LaPd2Sb2 (P4/nmm): theory against experiment

### Band gap
| source | value | notes |
|---|---|---|
| DFT-PBEsol | 0.00 eV | calculated |
| rVV10 | 0.00 eV | calculated |
| r2SCAN+rVV10 | 0.00 eV | calculated |
| DFT-r2SCAN | 0.00 eV | calculated |
| rSCAN | 0.00 eV | calculated |
| PW91 | 0.00 eV | calculated |
| AM05 | 0.00 eV | calculated |
| DFT-PBE | 0.00 eV | calculated |
| LAK | 0.00 eV | calculated |
| DFT (LDA) | 0.00 eV | calculated |
| rev-vdW-DF2 | 0.00 eV | calculated |
| optB88-vdW | 0.00 eV | calculated |
| experiment | 0 eV | CaBe2Ge2 type, a metal, no gap |

### Lattice constant c
| source | value | notes |
|---|---|---|
| DFT (LDA) | 10.25 Å | calculated |
| DFT-r2SCAN | 10.42 Å | calculated |
| DFT-PBE | 10.56 Å | calculated |
| DFT-PBEsol | 10.4 Å | calculated |
| experiment | 10.266 Å | CaBe2Ge2 type, polycrystal, x-ray diffraction |

### Lattice constant a
| source | value | notes |
|---|---|---|
| DFT-PBE | 4.693 Å | calculated |
| DFT (LDA) | 4.614 Å | calculated |
| DFT-PBEsol | 4.627 Å | calculated |
| DFT-r2SCAN | 4.696 Å | calculated |
| experiment | 4.568 Å | CaBe2Ge2 type, polycrystal, x-ray diffraction |